Simulation summary

HSE06 gives an Al atom (bonded to 5 O at 1.78 to 1.98 Å; bonded to the added O; 1.6 Å into the amorphous Al2O3 from the interface) at an As dangling bond (backed by one Al, one Ga and one In) with added OH (charge 0; 0.6 Å into the In0.5Ga0.5As from the interface) in a stack of Al2O3 on the As-terminated (001) face of In0.5Ga0.5As (remark: one small model of the interface; the alloy is an ordered stand-in) a ground-state intrinsic atomic orbital charge q_IAO of Al of 1.29 e.
HSE06 gives an Al atom (bonded to 3 O at 1.73 to 1.88 Å and 1 Al at 2.81 Å; 1.5 Å from the defect's centre; 3.4 Å into the amorphous Al2O3 from the interface) at an O vacancy (charge 0; 4.3 Å into the amorphous Al2O3 from the interface) in a stack of Al2O3 layer on the (001) surface of silicon (remark: one small model of the interface) a ground-state intrinsic atomic orbital charge q_IAO of Al of 1.00 e.
HSE06 gives an Al atom (bonded to 3 N at 1.87 to 1.89 Å and 1 S at 2.24 Å; bonded to the added S; 1.7 Å into the Al0.25Ga0.75N from the interface at the N face (000-1) of Al0.25Ga0.75N) at an N dangling bond (backed by two Ga and one Al) with S in place of the N (charge 0; 0.6 Å into the Al0.25Ga0.75N from the interface at the N face (000-1) of Al0.25Ga0.75N) in a stack of Al0.25Ga0.75N(0001) with an overlayer of Al2O3 (remark: one small model of the interface; the glass has partly ordered) a ground-state intrinsic atomic orbital charge q_IAO of Al of 0.97 e.
HSE06 predicts that an Al atom (bonded to 4 O at 1.76 to 2.19 Å and 1 S at 2.16 Å; bonded to the added S; 3.1 Å into the amorphous Al2O3 from the interface) at an O vacancy with added S (charge 0; 5.3 Å into the amorphous Al2O3 from the interface) in a stack of amorphous Al2O3 on amorphous InGaZnO4 (remark: one small model of the interface) has a ground-state intrinsic atomic orbital charge q_IAO of Al of 1.15 e.